First-principles data

[hybrid DFT (HSE06)] monoclinic HfO2 [P21/c], Fe on Hf's site, charge 0, spin 2, about C1 symmetry, nucleus: O with 1 Fe at 2.03 Å and 3 Hf at 2.18 to 2.30 Å, 2.03 Å from the atom with the most spin (remark: the ground state is unsure): oxygen-17 hyperfine interaction tensor eigenvalue closest to zero = 0.46 MHz, intermediate-magnitude principal value of the ¹⁷O hyperfine tensor = -4.84 MHz, ¹⁷O HFC principal value Aii (greatest in magnitude) = -6.14 MHz, A_iso^core(¹⁷O) = -1.23 MHz
[hybrid DFT (HSE06)] quartz (silicon(IV) oxide) [No. 154], Sb_Si, charge 0, spin 1/2, about C1 symmetry, nucleus: O with 2 Si at 1.62 to 1.63 Å, 3.32 Å from the atom with the most spin: oxygen-17 hyperfine interaction tensor eigenvalue closest to zero = -9.23 MHz, intermediate-magnitude principal value of the ¹⁷O hyperfine tensor = -9.29 MHz, ¹⁷O HFC principal value Aii (greatest in magnitude) = -13.7 MHz, A_iso^core(¹⁷O) = 0.86 MHz
[hybrid DFT (HSE06)] alpha-aluminum(III) oxide, C_O-Va_O, charge +1, spin 1/2, about C1 symmetry, nucleus: O with 4 Al at 1.86 to 1.98 Å, 2.79 Å from the atom with the most spin: oxygen-17 hyperfine interaction tensor eigenvalue closest to zero = -18.0 MHz, intermediate-magnitude principal value of the ¹⁷O hyperfine tensor = -18.0 MHz, ¹⁷O HFC principal value Aii (greatest in magnitude) = -33.4 MHz, A_iso^core(¹⁷O) = 3.68 MHz
[hybrid DFT (HSE06)] β-gallium sesquioxide [No. 12], As_O, charge +2, spin 1/2, on the O site with 3 Ga at a mean 1.91 Å, about C1 symmetry, nucleus: O with 3 Ga at 1.84 to 1.98 Å, 2.96 Å from the atom with the most spin (remark: this charge is never the stable one): oxygen-17 hyperfine interaction tensor eigenvalue closest to zero = -29.4 MHz, intermediate-magnitude principal value of the ¹⁷O hyperfine tensor = -29.4 MHz, ¹⁷O HFC principal value Aii (greatest in magnitude) = -59.3 MHz, A_iso^core(¹⁷O) = 7.80 MHz